compound	symmetry	system	method	result
alpha-Al2O3	R-3c	Ge–Hf defect pair (Ge_Al–Hf_Al), charge -1, spin 1/2, about C3 symmetry, nucleus: Al with 6 O at 1.85 to 1.98 Å, 4.73 Å from the atom with the most spin, mean of 3 alike	HSE06 hybrid DFT	quadrupole coupling eQVzz/h of ²⁷Al 2.31 MHz; field-gradient asymmetry η 0.33; net spin on the atom (in its Voronoi cell) 0.001 electrons; net s spin on the atom (in its PAW sphere) 0.001 electrons
wurtzite AlN	P63mc	Zr on Al's site next to a vacancy of N, charge 0, spin 1, about Cs symmetry, nucleus: Al with 3 N at 1.89 to 1.92 Å, 2.84 Å from the atom with the most spin	DD-PBE0 on HSE06 geometries	quadrupole coupling eQVzz/h of ²⁷Al 7.00 MHz; net spin on the atom (in its Voronoi cell) 0.201 electrons